Simulation summary

Within PBEsol on r²SCAN+rVV10 geometries, a free-standing (100) film of 6 cation layers cut from polar orthorhombic (Pca21) HfO2 (polar axis c, 1×2 cell, bare, doped with 1 Nb for Hf and 1 N for O per 51 Å² cell, dopants in the middle layers) (remark: not checked against measurements; the doped film is only metastable) is found to have a solution energy (taking up monoclinic NbON and giving off monoclinic HfO2) of 0.562 eV per Nb and a magnitude of the change on doping in the vacuum-level step of 0.11 eV.